Calculated properties

According to r2SCAN on HSE06 geometries, Mn on Ga's site next to S on N's site in wurtzite GaN in P63mc (charge 0, spin 5/2, about Cs symmetry, nucleus: S with 3 Ga at 2.23 to 2.25 Å and 1 Mn at 2.33 Å, part of the defect, 2.33 Å from the atom with the most spin) has a ³³S nuclear quadrupole coupling constant of 7.31 MHz and a local spin population from Voronoi analysis of 0.086 electrons.
At the HSE06 level, a substitutional S impurity at the O site (S_O) in ordered Hf₀.₅Zr₀.₅O₂ in Pc (polar orthorhombic phase, Hf and Zr in alternate (001) planes, charge -1, spin 1/2, on the O site with 1 Hf and 2 Zr at a mean 2.11 Å, about C1 symmetry, nucleus: S with 2 Zr at 2.37 to 2.41 Å, 2 Hf at 2.47 to 3.00 Å and 2 O at 2.62 to 2.72 Å, part of the defect, 2.37 Å from the atom with the most spin) shows a ³³S nuclear quadrupole coupling constant of -7.44 MHz, a quadrupolar asymmetry parameter η_Q of 0.52, a local spin population from Voronoi analysis of 0.012 electrons, a net s-electron spin within the atom's projector augmented-wave sphere of -0.001 electrons, a PAW-sphere p spin population of the atom of -0.006 electrons and a d-projected spin magnetization within the atom's PAW sphere of 0.005 electrons.
At the r2SCAN on HSE06 geometries level, a S–Bi defect pair (S_Si–Bi_Si) in Si (elemental silicon) (charge 0, spin 1/2, about Cs symmetry, nucleus: S with 3 Si at 2.30 to 2.33 Å, part of the defect, 2.33 Å from the atom with the most spin) (remark: probably depends on the cell's size) shows a ³³S nuclear quadrupole coupling constant of 26.1 MHz and a local spin population from Voronoi analysis of 0.032 electrons.
According to HSE06, S on Ge's site next to Si on Ge's site in diamond-cubic Ge in Fd-3m (at the measured lattice, charge +1, spin 1/2, about Cs symmetry, nucleus: S with 1 Si at 2.26 Å and 2 Ge at 2.45 Å, part of the defect, 2.97 Å from the atom with the most spin) has a ³³S nuclear quadrupole coupling constant of 20.9 MHz, a quadrupolar asymmetry parameter η_Q of 0.14, a local spin population from Voronoi analysis of 0.107 electrons, a net s-electron spin within the atom's projector augmented-wave sphere of 0.020 electrons, a PAW-sphere p spin population of the atom of 0.049 electrons and a d-projected spin magnetization within the atom's PAW sphere of 0.003 electrons.
At the HSE06 level, a vacancy–S defect pair (v_Ga–S_As) in GaAs (gallium monoarsenide) (charge 0, spin 1, about Cs symmetry, nucleus: S with 3 Ga at 2.37 Å, part of the defect, 4.01 Å from the atom with the most spin) (remark: the ground state is unsure) shows a ³³S nuclear quadrupole coupling constant of 19.3 MHz, a quadrupolar asymmetry parameter η_Q of 0.04, a local spin population from Voronoi analysis of 0.009 electrons and a PAW-sphere p spin population of the atom of 0.005 electrons.
According to r2SCAN on HSE06 geometries, a W–S defect pair (W_Hf–S_O) in monoclinic hafnium(IV) oxide in P2₁/c (charge +1, spin 1/2, on the O site with 4 Hf at a mean 2.20 Å, about C1 symmetry, nucleus: S with 1 W at 2.27 Å and 3 Hf at 2.44 to 2.50 Å, part of the defect, 2.27 Å from the atom with the most spin) has a ³³S nuclear quadrupole coupling constant of -9.10 MHz and a local spin population from Voronoi analysis of 0.035 electrons.
According to HSE06, a Ti–S defect pair (Ti_Al–S_N) in AlN (aluminium nitride) (charge 0, spin 1, about C3v symmetry, nucleus: S with 3 Al at 2.20 Å and 1 Ti at 2.35 Å, part of the defect, 2.35 Å from the atom with the most spin) has a ³³S nuclear quadrupole coupling constant of 3.14 MHz, a quadrupolar asymmetry parameter η_Q of 0.00, a local spin population from Voronoi analysis of 0.073 electrons, a net s-electron spin within the atom's projector augmented-wave sphere of -0.004 electrons, a PAW-sphere p spin population of the atom of -0.015 electrons and a d-projected spin magnetization within the atom's PAW sphere of 0.026 electrons.
According to HSE06, a substitutional S atom (S_C) in cubic diamond (carbon) (charge -1, spin 1/2, about C2v symmetry, nucleus: S with 4 C at 1.71 to 1.80 Å, part of the defect and with the most spin) (remark: probably depends on the cell's size) has a ³³S nuclear quadrupole coupling constant of 13.2 MHz, a quadrupolar asymmetry parameter η_Q of 0.73, a local spin population from Voronoi analysis of 0.267 electrons, a net s-electron spin within the atom's projector augmented-wave sphere of 0.007 electrons, a PAW-sphere p spin population of the atom of 0.133 electrons and a d-projected spin magnetization within the atom's PAW sphere of 0.069 electrons.